DFT results

The (331) facet of ordered Mg0.25Zn0.75S [No. 215] was studied in r²SCAN, where its surface energy equals 0.8 J/m2. Within HSE, Ca2ZnSe2S [No. 36] is found to have a volume of 28 Å³/atom.